cubic TlLa₄Te₃ (Pm3̄m)
functional: r²SCAN+rVV10
theoretical band gap: 0.00 eV